First-principles data

SnV2C MAX phase (10-12) surface [P63/mmc] by PBEsol -> work function 3.82 eV
Lu2CoAl3 [P63/mmc], (11-22) surface by r2SCAN -> surface energy 1.56 J/m2
Ga9Rh3Sm2 [Cmcm] by r2SCAN -> ratio of the second-greatest to the greatest of the three principal plasma energies 0.98, share of sunlight that a flat surface absorbs 47 %, transmittance of daylight through a film 10 nm thick 16 %, plasmonic quality −ε1/ε2 at 633 nm 0.00, reflectance at 633 nm 52 %, contrast of the reflectance between polarisations at 633 nm 1 points
Li4Cr5Ti3O16 [Cm] by r²SCAN+U -> volume 9.9 Å³/atom
Al10Fe2Tb [Cmcm] by r2SCAN -> density 4.49 g/cm³, energy above competing phases -15 meV/atom, states at Fermi level 0.28 per eV per atom
half-Heusler PtTmSb by optB86b-vdW -> volume 23.1 Å³/atom
NaGdTi2O6 [Pmn21] by r²SCAN+U -> computed band gap 2.95 eV
ThCu2Sr2Se5 [C2/m] by r²SCAN+rVV10 -> formation energy -1.62 eV/atom
SrZn5 [P6/mmm] by anisotropic Eliashberg theory in r²SCAN -> superconducting temperature by anisotropic Eliashberg theory in r2SCAN 0.8 K
MgHg3S4 [I-42m] by r2SCAN -> volume 25.1 Å³/atom
Y2SbSe [Pmmn] by r2SCAN -> formation energy -1.71 eV/atom
Th2NdAs3 [Immm] by phonons alone in r²SCAN, at 300 K -> mean free path of electrons at 300 K in r2SCAN 9.4 nm
CuAcOS [P4/nmm] by r2SCAN -> density 7.74 g/cm³, energy above competing phases -19 meV/atom, cohesive energy 5.54 eV/atom
Al3Ca3N5 [P-1] by r²SCAN+rVV10 -> magnetic moment 0.00 μB/atom
Cd2HgO3 [R-3m] by r2SCAN -> lattice thermal conductivity in its best direction at 300 K by the Boltzmann equation in r2SCAN 6.95 W/(m K)
ZrHfO4 [P21] by Boltzmann equation in r²SCAN -> share of the lattice thermal conductivity that is tunnelling between modes at 300 K by the Boltzmann equation in r2SCAN 5.00 %, ratio of the best direction's lattice thermal conductivity to the worst's at 300 K by the Boltzmann equation in r2SCAN 1.30, lattice thermal conductivity in its worst direction at 300 K by the Boltzmann equation in r2SCAN 7.79 W/(m K), mean width of the phonons, as a share of their frequency, in r2SCAN at 300 K 1.8 %, mean lattice thermal conductivity in r2SCAN at 300 K 8.82 W/(m K)
SrCu3O4 [Pm-3n] by r²SCAN+U -> volume 11.4 Å³/atom
Na3InO3 [P21/c] by r2SCAN -> formation energy -1.62 eV/atom
GaNi6As [P4/mmm] by r2SCAN -> formation energy -0.22 eV/atom
Ta3YO9 [P21/m], start: r²SCAN, carriers: holes by G0W0@r²SCAN, with spin-orbit coupling where it matters, at 300 K -> density-of-states mass of the holes by G0W0 2.50 mₑ
SbSiTe3 [R-3] by r²SCAN+D3 -> shear modulus 14 GPa, Young's modulus 35 GPa
HgMgGe2P4 [I-4] by r²SCAN+rVV10 -> shear modulus 37 GPa, Young's modulus 96 GPa
CaGe6N8 [Imm2] by DD-r²SCANH with spin-orbit coupling -> computed band gap 4.89 eV
VTi2 [I4/mmm] by PBEsol -> density 5.30 g/cm³, energy above competing phases 101 meV/atom, states at Fermi level 1.88 per eV per atom
LuNbN2 [P63/mmc] by HSE06 -> computed band gap 0.58 eV
ScBiS2 [R-3m] by r²SCAN+rVV10 -> magnetic moment 0.00 μB/atom
Bi4Ti4Hf (210) surface [I4/m] by r2SCAN -> surface energy 0.57 J/m2
In6YLa [P4/mmm] by PBEsol -> resistivity at 300 K of a square wire 8 nm wide 30.7 μΩ cm
Y3GeN2 [C2/m] by r²SCAN+D4 -> volume 17.6 Å³/atom
ScGe3Te6 [P-1], temperature: 600, bands: hse06, carriers: holes, doping: 19 by perturbation theory (r²SCAN) -> electronic permittivity, as AMSET was given it 11.9
Fe4Mn (013) surface [Fmmm] by r2SCAN -> work function 3.83 eV
Cu2Sc (211) surface [I4/mmm] by r2SCAN -> work function 3.44 eV